We ran HSE06 on r²SCAN geometries on a Ga atom (bonded to 4 O; 3.95 Å from the defect) at an O vacancy (charge 0; the missing O was bonded to 1 In, 1 Ga and 2 Zn; nearest metals Ga at 1.4 Å, Zn at 1.4 Å, In at 2.5 Å, Zn at 2.7 Å and Zn at 3.4 Å) in amorphous In-Ga-Zn-O (In:Ga:Zn = 1:3:2) (remark: such values missed their lab check; a learned potential made the glass) and found that its ⁷¹Ga C_Q is 19.8 MHz. When the reaction Hf(NMe2)4 → C8H23HfN4* + H* (by C-H scission, with the H going to the surface's O; Hf(NMe2)4 = tetrakis(dimethylamido)hafnium) on Mo(110), with half a layer of O in threefold hollows (2×1) (1.12 nm² cell) is calculated with rev-vdW-DF2//r²SCAN+rVV10 (remark: r2SCAN+rVV10 missed its lab check on barriers; crowded by its periodic images; other bonds change too), the TS energy relative to separated reactants is -1.46 eV.